Within DFT (r2SCAN), CdGa$_{6}$GeAs$_{8}$ (P$\bar{4}$2m) is found to have an average volume per atom of 23.4 A^3/atom.

Within r2SCAN+U+rVV10, CoTa$_{2}$O$_{7}$ (P$\bar{1}$) is found to have an average volume per atom of 10.7 A^3/atom.

Within DFT (r2SCAN), GaSi5 (Cmce) is found to have an average volume per atom of 20.2 A^3/atom.

Within DFT (r2SCAN), ZrTa$_{5}$C$_{2}$ (P$\bar{6}$m2) is found to have an average volume per atom of 15.6 A^3/atom.

Within DFT (r2SCAN), Ti$_{2}$RuO (Cmcm) is found to have an average volume per atom of 12.4 A^3/atom.

Within DFT (r2SCAN), HfMoO$_{5}$ (Pnma) is found to have an average volume per atom of 19.0 A^3/atom.

Within DFT (r2SCAN), LiBa$_{2}$Al(BF$_{4}$)$_{2}$F$_{6}$ (R3) is found to have an average volume per atom of 13.2 A^3/atom.

Within r2SCAN+U, Zn$_{2}$Ti$_{2}$O$_{5}$ (Cm) is found to have an average volume per atom of 11.6 A^3/atom.

Within DFT (r2SCAN), MoNi$_{2}$Cu (Pmmn) is found to have an average volume per atom of 11.9 A^3/atom.

Within r2SCAN+rVV10, B8O3S6 (C2) (no spin) is found to have an average volume per atom of 14.1 A^3/atom.

Within DFT (r2SCAN), PdZrO$_{3}$ (P$\bar{1}$) is found to have an average volume per atom of 12.0 A^3/atom.

Within r2SCAN+rVV10, Cu$_{5}$AlO$_{3}$S (P$\bar{1}$) is found to have an average volume per atom of 12.2 A^3/atom.